Compound & Symmetry & System & Functional & Remark & Basal-plane resistivity due to electron-phonon scattering at 300 K [micro-ohm cm] & c-axis ρe-ph at 300 K [micro-ohm cm] & Electron-phonon coupling constant λ & Electron mean free path at 300 K [nm] & measured \\
\hline
TaWMoN3 & R3 & - & DFT (r2SCAN) & - & 36.39 & 29.86 & 1.245 & 2.330 & - \\
HfTa3Nb2C6 & P3m1 & - & DFT (r2SCAN) & - & 28.38 & 34.17 & 0.853 & 3.606 & - \\
Ta4Nb3V & P4/mmm & - & DFT (r2SCAN) & - & 21.86 & 30.45 & 1.226 & 2.294 & - \\
Ti3InC2 & P63/mmc & - & DFT (PBEsol) & - & 10.29 & 38.28 & 0.158 & 14.59 & - \\
MoRuP & P-62m & - & DFT (r2SCAN) & doubtful & 137.1 & 130.4 & 1.114 & 1.203 & - \\
YCu3Ge & P4mm & at the lattice parameters of YPt3Ge & DFT (PBEsol) & - & 61.53 & 60.35 & 1.224 & 2.079 & - \\
hcp Cu & - & - & DFT (PBEsol) & - & 2.221 & 1.985 & 0.155 & 33.05 & Cu (Fm-3m): resistivity = 1.72 μΩ cm (OFHC copper), electron–phonon coupling constant = 0.13 (average over Fermi surface); Cu (fcc, Fm-3m): resistivity = 1.7 μΩ cm (bulk) \\
TiAl2 & P63/mmc & - & DFT (PBEsol) & doubtful & 41.02 & 26.81 & 0.121 & 12.43 & - \\
HfZrCO & R3m & - & DFT (PBEsol) & doubtful & 28.04 & 71.36 & 0.152 & 14.01 & - \\
CoAuIn3 & P3m1 & - & DFT (r2SCAN) & - & 9.525 & 19.79 & 0.164 & 17.66 & - \\
SrCu3Si2 & P6/mmm & - & DFT (r2SCAN) & - & 22.09 & 14.21 & 0.550 & 6.566 & - \\
NbTi2InB & P4/mmm & on the lattice of HfTi2InB & DFT (r2SCAN) & - & 106.3 & 57.18 & 0.517 & 2.155 & - \\
Ca2LaNi & P4mm & - & DFT (r2SCAN) & - & 36.13 & 66.24 & 0.338 & 5.996 & - \\
TiN & P63/mmc & - & DFT (r2SCAN) & - & 28.34 & 9.618 & 0.353 & 6.840 & TiN (Fm-3m): resistivity = 21.7 μΩ cm (bulk); TiN (rock-salt, Fm-3m): resistivity = 25 μΩ cm \\
AlPtNiZn & I-4m2 & - & DFT (r2SCAN) & - & 6.798 & 3.596 & 0.221 & 25.13 & - \\
Ru5TiSi4 & P4/mmm & - & DFT (r2SCAN) & - & 8.963 & 27.23 & 0.259 & 20.19 & - \\
Pt5Rh & P4/mmm & - & DFT (r2SCAN) & - & 12.97 & 15.81 & 0.606 & 4.294 & - \\
Pd2Cu3In & P-62m & at the lattice parameters of Au2Cu3In & DFT (r2SCAN) & - & 9.866 & 9.348 & 0.309 & 12.76 & - \\
CaIrGaAl & R3m & - & DFT (r2SCAN) & - & 13.19 & 300.0 & 0.372 & 10.33 & - \\
Mg6LaZr & P4/mmm & - & DFT (r2SCAN) & - & 36.65 & 34.51 & 0.415 & 5.607 & - \\
Cu3Al & I4/mmm & - & DFT (PBEsol) & - & 4.300 & 4.896 & 0.278 & 17.36 & - \\
Sc2Ti3N4 & P-3m1 & at the lattice parameters of Sc2Hf3N4 & DFT (r2SCAN) & - & 80.61 & 62.65 & 0.573 & 2.571 & - \\
Sc3CuGa5 & P-62m & - & DFT (r2SCAN) & - & 41.45 & 47.25 & 0.490 & 4.672 & - \\
MgRh2Al & P4/mmm & - & DFT (r2SCAN) & - & 2.965 & 3.223 & 0.106 & 39.00 & - \\